First-principles data

Task: estimate the optB88-vdW result for a neutral silver interstitial (Ag_i) in Ba2MgAg3Zn4 (P-4m2) (30-atom cell).
Answer: D(E) averaged from about 0.4 eV below to about 0.4 eV above EF 0.543 states/eV per atom

Task: estimate the mBEEF result for a neutral nickel-site vacancy (V_Ni) in YbNi4Au (F-43m) (24-atom cell) (remark: 4f moments left out).
Answer: D(E) averaged from about 0.4 eV below to about 0.4 eV above EF 0.796 states/eV per atom, spin polarization near EF -52.65 % and largest local magnetic moment (spin contribution) 0.648 μ_B

Q: What does r2SCAN give for rhombohedral Bi (R-3m) (remark: doubtful)?
A: The D(E) averaged from about 0.4 eV below to about 0.4 eV above EF is 0.151 states/eV per atom.

Task: estimate the r2SCAN result for a neutral vanadium interstitial in V5P3 (P63/mcm) (32-atom cell).
Answer: D(E) averaged from about 0.4 eV below to about 0.4 eV above EF 0.752 states/eV per atom

Task: estimate the WC result for Ta3W5 (R32).
Answer: D(E) averaged from about 0.4 eV below to about 0.4 eV above EF 0.770 states/eV per atom

Task: estimate the vdW-DF-cx result for a neutral Ta vacancy (site 2 of 4) in Ta4NbCN4 (P3m1) (40-atom cell).
Answer: D(E) averaged from about 0.4 eV below to about 0.4 eV above EF 0.356 states/eV per atom

Q: What does r²SCAN+SOC give for a palladium dopant on a platinum site (Pd_Pt) (next to 10 Pt and 2 Ru) in RuPt8 (I4/mmm) (1 in 24)?
A: The D(E) averaged from about 0.4 eV below to about 0.4 eV above EF is 1.379 states/eV per atom.

Task: estimate the TASK result for a neutral cobalt antisite on the boron site (Co_B) (site 1 of 2) in MgScCo4B4 (P4/mmm) (40-atom cell).
Answer: D(E) averaged from about 0.4 eV below to about 0.4 eV above EF 0.457 states/eV per atom